1. Na3AuP2 in P-1: PBE formation energy -0.37 eV/atom
2. CaMn3TiO8 in Cm: r²SCAN formation energy -2.55 eV/atom
3. bronze-phase TiO2: r²SCAN+U formation energy -3.29 eV/atom; vs experiment: TiO2 (rutile, P42/mnm): formation enthalpy -944.75 kJ/mol (298.15 K, oxygen combustion calorimetry)
4. La2TeI2 in R-3m: r²SCAN formation energy -1.75 eV/atom
5. CsRbBa2Br6 in Immm: r²SCAN formation energy -2.28 eV/atom
6. H30Si14C6O25 in R-3: r²SCAN formation energy -1.60 eV/atom
7. NaIn3As2Te2 in Pmc2_1: r²SCAN+rVV10 formation energy -0.51 eV/atom
8. La2CdO2Se2 in P4_2/nmc: r²SCAN formation energy -2.66 eV/atom